DFT results

Crystal	Space group	Case	Theory	Valence angle ∠(Si–N–Ga) [degrees]
alpha-quartz SiO2	P3_221	Ga_Si-N_O associate, charge -1, C1 symmetry, atom: the defect's N, with 1 Si and 1 Ga as neighbours	r2SCAN	126